Q: What does r2SCAN give for CrN9Ta17 [Cm]?
A: The atomic volume is 13.2 Å^3/atom.

Q: What does r²SCAN+rVV10 give for CmPS3 [P-1]?
A: The density ρ is 5.07 g/cm³, the decomposition energy (negative if stable) is 76 meV per atom and the cohesive energy per atom is 4.62 eV/atom.